Simulation summary

crystal  space group  system  method  remark  result
Ru₃Ir  P3m1, no. 156  substitutional Pt on the Ir site (PtIr) (site 2 of 3), 16.7% Pt  DFT-r2SCAN  -  lattice constant a 2.716 Å; lattice constant c 25.88 Å; mean distance from the doped site to its 12 nearest neighbours 2.741 Å; change in volume per atom 0.364 %
eldfellite (NaFeS₂O₈)  -  substitutional Mn on the Fe site (MnFe), 1 in 4  DFT-r2SCAN  not the ground state  lattice constant a 7.958 Å; lattice constant b 5.218 Å; lattice constant c 7.093 Å; mean distance from the doped site to its 6 nearest neighbours 2.011 Å; change in volume per atom -0.314 %
Ta₂InSe₂S₂  Cm, no. 8  -  DFT-r2SCAN  -  lattice constant a 6.809 Å; lattice constant b 16.05 Å; lattice constant c 3.424 Å
Ti₂NbSi₂  P4/mbm, no. 127  substitutional Sc on the Ti site (ScTi), 1 in 12  DFT-r2SCAN  -  lattice constant a 6.719 Å; lattice constant c 3.439 Å; mean distance from the doped site to its 6 nearest neighbours 2.676 Å; change in volume per atom 1.198 %
Ba₂CuGa₃Al₄  P4̄m2, no. 115  -  DFT-r2SCAN  -  lattice constant a 4.481 Å; lattice constant c 11.02 Å
SrCaO₂  P4/mmm, no. 123  substitutional N on the O site (NO) (next to 2 Ca and 4 Sr), 1 in 16  DFT-r2SCAN  -  lattice constant a 3.538 Å; lattice constant c 5.011 Å; mean distance from the doped site to its 6 nearest neighbours 2.533 Å; change in volume per atom 0.633 %
Fe₅Rh  C2/m, no. 12  -  DFT-r2SCAN  -  lattice constant a 9.223 Å; lattice constant b 2.902 Å; lattice constant c 5.809 Å; density 8.608 g/cm³; mean distance to the nearest neighbour 2.497 Å; β of the conventional cell 108.5 °
MnSeO4  Pnma  N substituting for O (2-fold site), 6.25% N  DFT-HSE06  not the ground state  lattice constant a 9.096 Å; lattice constant b 7.060 Å; lattice constant c 5.014 Å; mean distance from the doped site to its nearest neighbour 1.670 Å; change in volume per atom -2.540 %
TlHF2  I4/mcm  -  DFT-HSE06  -  lattice constant a 5.962 Å; lattice constant c 7.308 Å; density 6.224 g/cm³; mean distance to the nearest neighbour 1.589 Å; shortest distance between two atoms 1.134 Å
SnSi₄C₅  Cm, no. 8  substitutional Al on the Si site (AlSi) (site 1 of 4), 1 in 12  DFT-r2SCAN  -  lattice constant a 10.58 Å; lattice constant b 3.159 Å; lattice constant c 7.834 Å; mean distance from the doped site to its 4 nearest neighbours 2.000 Å; change in volume per atom 1.004 %
In₂Bi₂Se₅  P3̄m1, no. 164  -  r2SCAN+D3(BJ)  -  lattice constant a 4.151 Å; lattice constant c 16.34 Å
Mn₄Co₂SnSi  P4̄m2, no. 115  -  DFT-PBEsol  doubtful  lattice constant a 4.008 Å; lattice constant c 5.869 Å; density 8.530 g/cm³; mean distance to the nearest neighbour 2.442 Å; mean distance from Mn to its 8 nearest neighbours 2.487 Å
RbEuS₂  R3̄m, no. 166  substitutional Sb on the S site (SbS), 1 in 14  DFT-PBEsol  -  lattice constant a 4.294 Å; lattice constant c 22.39 Å; mean distance from the doped site to its 3 nearest neighbours 2.517 Å; change in volume per atom 7.375 %
L12 AuCu3  Pm-3m  Sc substituting for Au, 1 in 8  DFT-r2SCAN  -  lattice constant a 3.743 Å; mean distance from the doped site to its 12 nearest neighbours 2.660 Å; change in volume per atom 0.822 %
Ba₂CaMg₃  P4/mmm, no. 123  substitutional Zr on the Ca site (ZrCa), 11.1% Zr  DFT-r2SCAN  -  lattice constant a 4.185 Å; lattice constant c 12.89 Å; mean distance from the doped site to its 8 nearest neighbours 3.134 Å; change in volume per atom -1.473 %
delafossite silver indium oxide  -  substitutional Fe on the In site (FeIn), 1 in 7  DFT-r2SCAN  doubtful: the run may have ended in a false, metastable or unconverged electronic or spin state  lattice constant a 3.231 Å; lattice constant c 18.90 Å; mean distance from the doped site to its 6 nearest neighbours 1.960 Å; change in volume per atom -3.841 %
Co₂Cu₅Al  R3̄m, no. 166  -  DFT-PBEsol  -  lattice constant a 2.538 Å; lattice constant c 49.48 Å
La2PdO2  I4/mmm  -  DFT-PBEsol  -  lattice constant a 3.948 Å; lattice constant c 12.75 Å
La2Rh  R-3m  -  DFT-r2SCAN  -  lattice constant a 4.252 Å; lattice constant c 18.46 Å; density 6.562 g/cm³; mean distance to the nearest neighbour 2.874 Å; shortest distance between two atoms 2.874 Å
Ca₄Zn₃Sn  R3̄m, no. 166  substitutional Au on the Zn site (AuZn) (8-fold site), 1 in 12  DFT-r2SCAN  -  lattice constant a 5.218 Å; lattice constant c 25.79 Å; mean distance from the doped site to its 8 nearest neighbours 3.151 Å; change in volume per atom -0.443 %
Sc₄S₅Se  C2/m, no. 12  -  DFT-PBEsol  -  lattice constant a 15.98 Å; lattice constant b 3.681 Å; lattice constant c 7.557 Å; β of the conventional cell 105.7 °
Sc2RhGa8  Cmmm  -  DFT-r2SCAN  -  lattice constant a 5.874 Å; lattice constant b 5.875 Å; lattice constant c 10.74 Å
Hf2TiSe3Te3  P3m1  -  r2SCAN+D3(BJ)  -  lattice constant a 3.787 Å; lattice constant c 19.48 Å
Fe₂NiGa  I4/mmm, no. 139  substitutional Hg on the Ga site (HgGa), 1 in 9  DFT-PBEsol  -  lattice constant a 3.493 Å; lattice constant c 7.570 Å; mean distance from the doped site to its 12 nearest neighbours 2.597 Å; change in volume per atom 1.857 %
SrMgPd₅P₂  P4/mmm, no. 123  -  DFT-r2SCAN  -  lattice constant a 4.169 Å; lattice constant c 8.453 Å
Sr₃Ca₃SnS₈  R3̄m, no. 166  substitutional Sb on the Ca site (SbCa), 1 in 6  DFT-r2SCAN  -  lattice constant a 8.152 Å; lattice constant c 20.49 Å; mean distance from the doped site to its 6 nearest neighbours 2.811 Å; change in volume per atom -0.320 %
AsS₂  P2₁, no. 4  substitutional Ni on the S site (NiS) (site 4 of 8), 1 in 16  r2SCAN+rVV10  -  lattice constant a 7.227 Å; lattice constant b 9.717 Å; lattice constant c 8.060 Å; mean distance from the doped site to its nearest neighbour 2.130 Å; change in volume per atom -0.540 %
MgZn₂S₃  Cm, no. 8  substitutional Cd on the Zn site (CdZn), 1 in 10  DFT-r2SCAN  -  lattice constant a 6.747 Å; lattice constant b 11.69 Å; lattice constant c 3.892 Å; mean distance from the doped site to its 4 nearest neighbours 2.522 Å; change in volume per atom 1.751 %
Ca₅Sc₃  Cmmm, no. 65  -  DFT-PBEsol  -  lattice constant a 8.319 Å; lattice constant b 11.16 Å; lattice constant c 5.550 Å; density 2.160 g/cm³; mean distance to the nearest neighbour 3.420 Å; mean distance from Ca to its 8 nearest neighbours 3.479 Å
ramsdellite titanium dioxide  Pnma, no. 62  substitutional Gd on the Ti site (GdTi), 1 in 8  DFT-PBEsol  -  lattice constant a 9.787 Å; lattice constant b 3.021 Å; lattice constant c 4.796 Å; mean distance from the doped site to its 6 nearest neighbours 2.219 Å; change in volume per atom 4.622 %
PbCaTe₂  P4/mmm, no. 123  -  DFT-HSE06  -  lattice constant a 4.565 Å; lattice constant c 6.462 Å; density 6.196 g/cm³; mean distance to the nearest neighbour 3.228 Å; mean distance from Pb to its 6 nearest neighbours 3.229 Å
B1 neptunium monotelluride  -  substitutional Ta on the Np site (TaNp), 1 in 16  DFT-PBEsol  -  lattice constant a 6.060 Å; mean distance from the doped site to its 6 nearest neighbours 2.960 Å; change in volume per atom -1.927 %